DFT results

Cs2SH2Br4 (space group I4/mmm)
functional: DFT (r2SCAN)
formation energy: -0.67 eV/atom